* rhombohedral K₃Ag₃As₂ [R-3m], antisite K on the Ag sublattice, in the growth regime where the defect forms most readily: r²SCAN+rVV10 with HSE06 band edges formation energy (EF = Eg/2) 1.58 eV
* rhombohedral Al₂P₂Se₆ [R3]: HSE06 theoretical energy band gap of an isolated layer 1.34 eV
* cubic Sn₆SiO₈ [F-43m], vacant O site, 16e site, x = 0.9, y = 0.9, z = 0.9, in the growth limit that most favours the defect: r²SCAN with HSE06 band edges (remark: further charges may be stable; The perfect crystal gains by a distortion that a defect or a carrier set off in another calculation, so it is probably unstable at 0 K, and these numbers are for the undistorted form) energy of formation for net charge +2 with the electron chemical potential at the VBM -0.55 eV, energy of formation for net charge +1 with the electron chemical potential at the VBM 0.13 eV, energy of formation for net charge 0 with the electron chemical potential at the VBM 0.92 eV, energy of formation for net charge -1 with the electron chemical potential at the VBM 2.86 eV, energy of formation for net charge -2 with the electron chemical potential at the VBM 4.79 eV
* Ge, diffusion of interstitial As, 1+ charge state: RPA+ on HSE06's orbitals (remark: The program warned of gap_may_close) three-dimensional diffusion barrier 0.19 eV
* GeO2, B migration by the interstitial mechanism, α-quartz, charge +3: RPA+ on HSE06's orbitals (remark: r2SCAN's barrier changed by +0.32 eV from the smaller supercell to the larger, so it may not be converged in the cell's size; r2SCAN's value in the smaller cell, where this and the later corrections are taken, differs from the larger cell's by 0.32 eV; this method missed its lab check) [0 0 1] migration barrier 0.84 eV
* vacancy-ordered double perovskite Rb₂TiBr₆, (110) slab, top layer 2 Br, then Rb₂TiBr₂: r²SCAN+rVV10 surface energy per unit area 0.20 J m-2
* rhombohedral Ca₃(PO₄)₂ [R-3m], Y incorporated on the Ca sublattice, Wyckoff site 3a, (x, y, z) = (0, 0, 0), atomic chemical potentials minimizing the defect formation energy: r²SCAN with HSE06 band edges (remark: further charges may be stable) energy of formation for net charge +1 with the electron chemical potential at the VBM -3.69 eV
* rhombohedral BaGeF₆ [R-3], (14-50) slab, top layer F (out of BaGeF₂), then a half layer of F, a half layer of F, BaGeF (out of BaGeF₂) and 2 F, from the bulk band edges: r²SCAN ionization energy 9.75 eV